{"formula": "ScInS3", "sg": "P21/m", "xc": "rVV10", "volume [Å³/atom]": 25.1}